crystal	space group	system	theory	remark	emission linewidth at room temperature for hole capture by the -1 charge state [eV]
cubic BAs	F-43m	nitrogen in an interstitial position (N_i)	DD-RSH-CAM	a lower state may be missing; this method missed its lab check on levels	0.25